First-principles data

We ran PBE on orthorhombic LiTaO3 (lithium metatantalate) (Cmcm, No. 63) and found that its energy relative to the R3c structure is 148.0 meV/atom.